DFT results

h-boron nitride in P6_3/mmc, N–O complex (N_{B}–O_{N}), at the measured lattice, charge 0, spin 1/2, about Cs symmetry, nucleus: N with 1 N at 1.39 Å and 2 B at 1.44 to 1.48 Å, 1.39 Å from the atom with the most spin, mean of 2 alike by PBEsol on HSE06 geometries => ¹⁴N isotropic hyperfine coupling constant -3.06 MHz, dipolar hyperfine coupling T of ¹⁴N (A∥ = A_iso + 2T) 3.48 MHz, CQ(¹⁴N) 3.36 MHz, net spin within the atom's Voronoi cell 0.067 electrons
aluminum nitride, Tc atom occupying an Al lattice site, charge -1, spin 5/2, about C3v symmetry, nucleus: N with 4 Al at 1.89 to 1.90 Å, 3.16 Å from the atom with the most spin by HSE06 => ¹⁴N isotropic hyperfine coupling constant 2.30 MHz, dipolar hyperfine coupling T of ¹⁴N (A∥ = A_iso + 2T) 0.36 MHz, CQ(¹⁴N) -0.05 MHz, net spin within the atom's Voronoi cell 0.032 electrons, local s-channel spin population (PAW-sphere projection) 0.004 electrons, spin-up minus spin-down p occupation in the atom's PAW sphere 0.015 electrons
wurtzite GaN in P63mc, K on Ga's site, charge -1, spin 1/2, about Cs symmetry, nucleus: N with 4 Ga at 1.93 to 1.96 Å, 2.81 Å from the atom with the most spin, mean of 2 alike by HSE06 => ¹⁴N isotropic hyperfine coupling constant 5.05 MHz, dipolar hyperfine coupling T of ¹⁴N (A∥ = A_iso + 2T) 2.38 MHz, CQ(¹⁴N) -0.26 MHz, asymmetry parameter of the electric-field-gradient (EFG) tensor 0.51, net spin within the atom's Voronoi cell 0.041 electrons, local s-channel spin population (PAW-sphere projection) 0.002 electrons